Calculated properties

HSE06 hybrid DFT predicts that a substitutional P impurity at the Hf site in monoclinic HfO2 (No. 14) (μ_tot(q = +1) = 0 μB, μ_tot(q = 0) = 1 μB, q = 0 in a metastable atomic configuration) (remark: one charge is never the lowest (negative U); from an extrapolated curve; such values missed their lab check) has a structural relaxation energy of the q = 0 state from the atomic positions of the q = +1 state of 1.09 eV and a Huang–Rhys factor in charge state 0, starting from the geometry of charge state +1 of 35.
DD-r2SCAN predicts that a complex of H at an interstitial site and an O monovacancy in zincite (ZnO) (μ_tot(q = +3) = 0 μB, μ_tot(q = +2) = 1 μB, q = +3 in a metastable atomic configuration) (remark: one charge is never the lowest (negative U); the pair isn't bound at some charges; from an extrapolated curve; such values missed their lab check) has a structural relaxation energy of the q = +2 state from the atomic positions of the q = +3 state of 1.11 eV.
HISS gives a Si self-interstitial in beta-Si3N4 (spin state with total moment 0 μB for defect charge 0 and 1 μB for defect charge -1) (remark: the spin is unsure; a lower electronic state was found; such values missed their lab check) a structural relaxation energy of the q = 0 state from the atomic positions of the q = -1 state of 1.32 eV and a structural relaxation energy of the q = -1 state from the atomic positions of the q = 0 state of 1.64 eV.
HSE06 hybrid DFT gives a complex of an O monovacancy and a substitutional S impurity at the O site in alpha-quartz SiO2 (μ_tot(q = +1) = 1 μB, μ_tot(q = 0) = 0 μB, q = +1 in a metastable atomic configuration) (remark: one charge is never the lowest (negative U); such values missed their lab check) a structural relaxation energy of the q = +1 state from the atomic positions of the q = 0 state of 1.00 eV, a Huang–Rhys factor in charge state +1, starting from the geometry of charge state 0 of 20, an energy of the effective phonon mode at charge +1, 1D configuration coordinate for the +1/0 transition of 39 meV, a structural relaxation energy of the q = 0 state from the atomic positions of the q = +1 state of 1.09 eV, a Huang–Rhys factor in charge state 0, starting from the geometry of charge state +1 of 20 and an energy of the effective phonon mode at charge 0, 1D configuration coordinate for the +1/0 transition of 44 meV.
HSE06 hybrid DFT predicts that N at an interstitial site in ZnGaInO4 (No. 10) (ordered cation arrangement, net magnetization 2 μB (q = +1), 1 μB (q = 0), local-minimum rather than ground-state structure for q = +1) (remark: one charge is never the lowest (negative U); such values missed their lab check) has a structural relaxation energy of the q = +1 state from the atomic positions of the q = 0 state of 1.26 eV, a Huang–Rhys factor in charge state +1, starting from the geometry of charge state 0 of 38, an energy of the effective phonon mode at charge +1, 1D configuration coordinate for the +1/0 transition of 29 meV, a structural relaxation energy of the q = 0 state from the atomic positions of the q = +1 state of 1.43 eV, a Huang–Rhys factor in charge state 0, starting from the geometry of charge state +1 of 41 and an energy of the effective phonon mode at charge 0, 1D configuration coordinate for the +1/0 transition of 32 meV.
HISS predicts that a Si self-interstitial in 4H-SiC (No. 186) (spin state with total moment 1 μB for defect charge +1 and 0 μB for defect charge 0) (remark: a lower state was found; one charge is never the lowest (negative U); such values missed their lab check) has a structural relaxation energy of the q = +1 state from the atomic positions of the q = 0 state of 0.47 eV, a Huang–Rhys factor in charge state +1, starting from the geometry of charge state 0 of 6.8, an energy of the effective phonon mode at charge +1, 1D configuration coordinate for the +1/0 transition of 63 meV, a structural relaxation energy of the q = 0 state from the atomic positions of the q = +1 state of 0.45 eV, a Huang–Rhys factor in charge state 0, starting from the geometry of charge state +1 of 6.4 and an energy of the effective phonon mode at charge 0, 1D configuration coordinate for the +1/0 transition of 63 meV.
HISS predicts that a substitutional Au impurity at the Ga site in wurtzite GaN (No. 186) (spin state with total moment 1 μB for defect charge -1 and 0 μB for defect charge -2) (remark: such values missed their lab check) has a structural relaxation energy of the q = -1 state from the atomic positions of the q = -2 state of 0.61 eV, a Huang–Rhys factor in charge state -1, starting from the geometry of charge state -2 of 20, an energy of the effective phonon mode at charge -1, 1D configuration coordinate for the -1/-2 transition of 25 meV, a structural relaxation energy of the q = -2 state from the atomic positions of the q = -1 state of 0.59 eV, a Huang–Rhys factor in charge state -2, starting from the geometry of charge state -1 of 20 and an energy of the effective phonon mode at charge -2, 1D configuration coordinate for the -1/-2 transition of 24 meV.
HISS predicts that a substitutional Rh impurity at the Zr site in monoclinic ZrO2 (spin state with total moment 1 μB for defect charge -2 and 0 μB for defect charge -3) (remark: one charge is never the lowest (negative U); such values missed their lab check) has a structural relaxation energy of the q = -2 state from the atomic positions of the q = -3 state of 0.99 eV, a Huang–Rhys factor in charge state -2, starting from the geometry of charge state -3 of 25, an energy of the effective phonon mode at charge -2, 1D configuration coordinate for the -2/-3 transition of 33 meV, a structural relaxation energy of the q = -3 state from the atomic positions of the q = -2 state of 0.94 eV, a Huang–Rhys factor in charge state -3, starting from the geometry of charge state -2 of 24 and an energy of the effective phonon mode at charge -3, 1D configuration coordinate for the -2/-3 transition of 32 meV.